Calculations on Ni1 Pd1 Sn4 (#123) with GGA-PBEsol yield a ρ(300 K) of 12 uOhm cm.